DFT results

According to r²SCAN+D4, GaAl4P5 [Imm2] has a volume per atom of 20.3 Å3/atom.